RPBE ΔSCF on r²SCAN+rVV10 geometries predicts that a surface Rh atom (bonded to 9 Rh, and to C of the adsorbate; 0.1 Å above the adsorbate-free surface's top heavy atom) beside the adsorbed product of the step RuCp2 → Ru(C5H5)* + C5H5* on clean Rh(111) (1.01 nm⁻² coverage) (remark: its lab check passed, but had no case like this; the product may have lower forms) has a binding energy of the Rh 3d5/2 photoemission line (zero at the Fermi level, calibrated using one measured line) of 307.01 eV and a rhodium 3d5/2 core-electron binding energy shift (ΔCEBE) from the same level in the substrate of -0.21 eV.